First-principles data

Formula, Space group, Theory, MLIP-predicted bulk modulus (Reuss average) at 300 K [GPa]
rhombohedral Cs3NaPb8O18, R-3m, "a learned potential, Reuss's bound at 300 K, on a structure that the potential relaxed and DFT didn't", 32.9
tetragonal NdAsO4, I41/amd, "PET-OMat, Reuss's bound at 300 K (on a structure that the potential relaxed and DFT didn't)", 106